## ordered MoS<sub>0.5</sub>Se<sub>1.5</sub> [Pmm2], V<sub>Mo</sub>[0] center (site 4 of 4), 48-site supercell
HSE06 results
calculated maximum bandgap in the neighbourhood of the Fermi energy: 0.642 eV
calculated occupied-unoccupied gap: 0.642 eV
total spin moment per cell: 4 Bohr magnetons
largest on-site spin moment: 0.337 Bohr magnetons

## NbRu2Al [Fm-3m], Pd substituting for Al, 1 in 8
LDA results
DOS near E<sub>F</sub> (about ±0.4 eV): 0.426 states/eV per atom

## scheelite-type HfGeO<sub>4</sub>, Ir<sub>Ge</sub> center, x_Ir = 25%
LDA results
total spin moment per cell: 1 Bohr magnetons
largest on-site spin moment: 0.604 Bohr magnetons

## ordered LaPd<sub>2</sub>In<sub>0.5</sub>Al<sub>1.5</sub> [C222], Pd<sub>Al</sub>[0] center (4-fold site), 30-atom host supercell, chemical potentials taken from the elemental phases
PBEsol results
formation enthalpy: 0.32 eV

## Hf<sub>6</sub>VBi<sub>2</sub> [P31m]
r2SCAN+SOC results
DOS near E<sub>F</sub> (about ±0.4 eV): 0.716 states/eV per atom

## Sc<sub>4</sub>GaC<sub>2</sub>Sb [P-6m2], V<sub>C</sub>[0] center, 32-atom host supercell, chemical potentials taken from the elemental phases
HSE06 results
remark: doubtful: it includes the strain energy of another functional's geometry
formation enthalpy: 1.94 eV

## Nb<sub>5</sub>Ru<sub>3</sub> [P4/mmm]
PBEsol results
remark: without LO-TO splitting
highest phonon wavenumber at q = 0 (without LO–TO splitting): 234 cm^-1

## Mn<sub>2</sub>HfWO<sub>8</sub> (010) surface [Cmmm], d<sub>slab</sub> = 3.5 Å
r2SCAN results
remark: not the ground state
surface energy per unit area: 0.54 J m-2

## NiCu [P63/mmc]
r2SCAN results
a: 2.475 Å
c-axis lattice parameter: 8.189 Å

## Ru<sub>4</sub>Rh<sub>5</sub> [I4/mmm]
HSE06 results
calculated E<sub>g</sub>: 0.00 eV

## LaPdIn<sub>2</sub> (001) surface [Cmcm], d<sub>slab</sub> = 7.5 Å
mBEEF results
calculated E<sub>g</sub>: 0.00 eV

## TiVC (110) surface [I4<sub>1</sub>md], d<sub>slab</sub> = 4.3 Å
vdW-DF-cx results
workfunction: 3.78 eV

## ordered GaTe<sub>0.125</sub>Se<sub>0.625</sub>S<sub>0.25</sub> [Pm], Pb<sub>Ga</sub> center (site 1 of 8), 1 out of 32
HSE06+D3(BJ) results
remark: doubtful: it includes the strain energy of another functional's geometry
energy of substitution: 2.21 eV

## TiZnGa [P6<sub>3</sub>/mmc]
SCAN results
DOS near E<sub>F</sub> (about ±0.4 eV): 0.409 states/eV per atom

## MgTi<sub>2</sub>Sn [P4/mmm]
vdW-DF2 results
DOS near E<sub>F</sub> (about ±0.4 eV): 1.046 states/eV per atom

## BaCoNiP<sub>2</sub> (100) surface [I-4m2], d<sub>slab</sub> = 3.8 Å
r2SCAN results
DOS near E<sub>F</sub> (about ±0.2 eV): 0.777 states/eV per atom